formula; symmetry; theory; remark; result
SnSHCl; R3m, rhombohedral; rVV10; -; average volume per atom 18.2 Å^3/atom
Nb4Zn3; P6/mmm; PET-OMAD-S (machine-learned potential); without LO-TO splitting; highest-frequency Γ mode without LO–TO splitting 293 cm⁻¹